Calculated properties

## Ca4AuAl [P21/m]
r2SCAN meta-GGA results
interband ε2 (0.5 eV): 77
interband ε2 (0.75 eV): 46
interband ε2 (1 eV): 29
interband ε2 (1.25 eV): 22
interband ε2 (1.5 eV): 19
interband ε2 (2 eV): 11

## Ca₂YMg₉ [R-3m, rhombohedral]
r2SCAN meta-GGA results
interband ε2 (0.5 eV): 72
interband ε2 (0.75 eV): 71
interband ε2 (1 eV): 45
interband ε2 (1.25 eV): 24
interband ε2 (1.5 eV): 13
interband ε2 (2 eV): 14